formula, method, remark, result
P on Se's site in free-standing monolayer WSe2 (2H) under 2% biaxial compression, rev-vdW-DF2, "depends on the cell's size; a carrier spreads over the cell; a lower bound, as the guest's own compounds aren't counted; not checked against measurements", "formation energy when neutral (W-rich, with P from black P) 0.58 eV; formation energy when neutral (Se-rich, with P from black P) 1.30 eV"
Ti_Mo in free-standing monolayer 2H-MoS2 under 4% biaxial tensile strain, rev-vdW-DF2, not checked against measurements, formation energy when neutral (from hcp Ti and bcc Mo) -0.79 eV
free-standing 2H-MoTe2 ML with Cr at one Mo site and an H atom adsorbed beside it, rev-vdW-DF2, "the same atoms are lower as another defect; its spin or shape changed in this method; a lower bound, as the guest's own compounds aren't counted; not checked against measurements", "formation energy when neutral (Mo-rich, with Cr from bcc Cr and H from H2 gas) 1.84 eV; formation energy when neutral (Te-rich, with Cr from bcc Cr and H from H2 gas) 1.31 eV"
Si on W's site beside a vacancy of S in free-standing monolayer 2H-WS2, r2SCAN+rVV10, not checked against measurements, "formation energy when neutral (from diamond-structure Si, bcc W and α-S) 5.54 eV"
substitutional Sb on the S site in freestanding GaS monolayer, HSE06, "a lower bound, as the guest's own compounds aren't counted; not checked against measurements", "formation energy when neutral (Ga-rich, with Sb from solid Sb) 1.27 eV; formation energy when neutral (S-rich, with Sb from solid Sb) 2.82 eV"
S-for-Te substitution in a freestanding 2H-phase WTe2 monolayer, rev-vdW-DF2, not checked against measurements, formation energy when neutral (from α-S and solid Te) -1.15 eV
Si adsorbed on free-standing monolayer 1T-SnS2, r2SCAN+rVV10, depends on the cell's size; the same atoms are lower as another defect; not checked against measurements, formation energy when neutral (from diamond-structure Si) 1.88 eV
Ru on N's site in free-standing monolayer h-BN, HSE06, "depends on the cell's size; a hybrid suits the metal reservoir poorly; a lower bound, as the guest's own compounds aren't counted; not checked against measurements", "formation energy when neutral (B-rich, with Ru from hcp Ru) 5.03 eV; formation energy when neutral (N-rich, with Ru from hcp Ru) 7.70 eV"